First-principles data

## La$_2$O$_2$Te (space group I4/mmm)
HSE06 results
computed lowest direct bandgap: 3.075 eV